* AuNiSn (P6̄2m): r²SCAN+rVV10 heat of formation 0.07 eV per atom
* Hf₂PdSi₂ (C2/m): SOGGA11 heat of formation -0.84 eV per atom
* LaYTa₂O₈ (I4̄): PBEsol heat of formation -3.32 eV per atom
* Pb₃GeS₂Se₂ (Cmmm): HSE06 (remark: doubtful: it includes the strain energy of another functional's geometry) heat of formation -0.43 eV per atom
* Cs3KO8 (C2): PBEsol heat of formation -0.85 eV per atom
* LuB12 (Fm-3m): PBEsol heat of formation -0.25 eV per atom
* TaIr₂ (Fd3̄m): LDA (remark: doubtful: it includes the strain energy of another functional's geometry) heat of formation -0.18 eV per atom
* Na₂ZnSnS₄ (I4̄2m): PBEsol heat of formation -0.80 eV per atom